Simulation summary

Within DFT (r2SCAN), SrIr2Si2 (strontium iridium silicide) [I4/mmm, #139] is found to have a bulk modulus B0 of 115 GPa.

Within r2SCAN+rVV10, Mg8Hg7RuSe8S8 [Cm] is found to have a volume of 25.4 Å³ per atom.

Within DFT (r2SCAN), Zr2Mo3C5 (zirconium molybdenum carbide) [P-6m2, #187] is found to have a magnetic moment of 0.00 μ_B/atom.

A neutral vacancy on the O sublattice in Nb24O25 (niobium oxide) [Pm-3m, #221] (O-rich) was studied in DFT (r2SCAN), where its energy of formation equals 2.90 eV.

Within r2SCAN+rVV10, Hg3Ge17 (mercury germanide) [Fd-3m, #227] is found to have a bulk modulus B0 of 67 GPa.

Within DFT (r2SCAN), the Ba-Y-Pd compound BaY2Pd3 [Cmcm, #63] is found to have a ρ of 6.90 g cm⁻³, an E_hull (compound itself excluded from the hull) of 35 meV/atom, a cohesion energy of 4.54 eV/atom and a DOS at EF of 0.56 per eV per atom.

thorium diarsenide [P2_1/m, #11] was studied in DFT (r2SCAN), where its ρ equals 8.61 g cm⁻³, its E_hull (compound itself excluded from the hull) equals 12 meV/atom, its cohesion energy equals 5.10 eV/atom and its DOS at EF equals 0.22 per eV per atom.

Ta12Sb3Se2 [Cmmm] was studied in DFT (r2SCAN) (remark: the magnetic order is undecided), where its magnetic moment equals 0.00 μ_B/atom.

Within DFT (r2SCAN), RbAlP2 (rubidium aluminum phosphide) [P2_12_12_1, #19] is found to have a volume of 26.3 Å³ per atom.

Within DFT (r2SCAN), Hf3TaWSi3N [P-6c2] is found to have an E_f of -0.99 eV/atom.

Within r2SCAN+rVV10, HgSe6S2 [P1] (no spin) is found to have a ρ of 5.20 g cm⁻³ and a cohesion energy of 2.51 eV/atom.

Within DFT (r2SCAN), Ti6O11 [C2/m] is found to have a shear modulus of 76 GPa and a modulus of elasticity of 200 GPa.

Within learned potential, on a structure that it relaxed and DFT didn't, the (111) surface of PtGe2 [Fm-3m] (slab: large) is found to have an O adsorption energy from a machine-learned potential (geometry optimized with that potential, not DFT) of 1.34 eV, an OH adsorption energy E_ads by machine-learned force field (MLFF-optimised geometry, not re-optimised with DFT) of 0.04 eV and a MLIP adsorption energy of O relative to that of OH (MLIP-relaxed structure, no DFT relaxation) of 1.30 eV.

The (102) surface plane of CuHg2AlSe4 (copper mercury aluminum selenide) [I-4, #82] was studied in r2SCAN+rVV10, where its surface formation energy equals 0.47 J/m^2.

Within DFT (r2SCAN), the (01-12) surface plane of Ti-Mo-Tc-Al compound Ti2Mo2Tc2Al [R-3m, #166] is found to have an E_vac − EF of 3.66 eV.

the (102) RbPb2IBr4 surface [I4/mcm, #140] (against: water) was studied in band alignment in G0W0 (on r2SCAN's bands) (remark: about 0.8 eV more on a face of like energy), where its ionization energy (G0W0) equals 7.50 eV, its electron affinity from one-shot GW equals 3.39 eV and its E(O2/H2O) − E_VBM (G0W0, pH 7) equals 2.25 eV.